First-principles data

Ge3 N4 O2 Si1 (space group No. 1), Se atom occupying a N lattice site (site 2 of 4), 1 of 12 replaced by GGA-PBE → calculated largest Eg near the Fermi energy 2.067 eV, calculated electronic gap between occupied and empty levels 0.000 eV